We ran GGA-PBEsol on an α-In2Se3-type In2S2Se monolayer ordered S-In-S-In-Se upward (polar phase with the 4-coordinated metal on the bottom, coherent switching, fixed cell) (remark: not checked against measurements) and found that its switching barrier (from the polar form) is 44.67 meV per 5-atom cell and its switching barrier (back from the reversed form) is 44.61 meV per 5-atom cell.